Calculated properties

Within r2SCAN, C bound to the Zr vacancy in ZrSi2 [Cmcm] (carbon with 3 Si and 1 Zr in its coordination shell) is found to have a vibrational energy ħω of C in the fixed host (lowest of three modes) of 52 meV, a vibrational energy ħω of C in the fixed host (middle of three modes) of 89 meV and a vibrational energy ħω of C in the fixed host (highest of three modes) of 92 meV.
Within r2SCAN, interstitial C in TiB2 [P6/mmm] (another low site, C next to 4 B and 2 Ti, 1.54 Å from the nearest ideal Ti site) is found to have a vibrational energy ħω of C in the fixed host (lowest of three modes) of 38 meV, a vibrational energy ħω of C in the fixed host (middle of three modes) of 64 meV and a vibrational energy ħω of C in the fixed host (highest of three modes) of 129 meV.
C trapped at a vacancy of N in HfN [Fm-3m] (C next to 6 Hf) was studied in r2SCAN, where its vibrational energy ħω of C in the fixed host (lowest of three modes) equals 79 meV, its vibrational energy ħω of C in the fixed host (middle of three modes) equals 79 meV and its vibrational energy ħω of C in the fixed host (highest of three modes) equals 79 meV.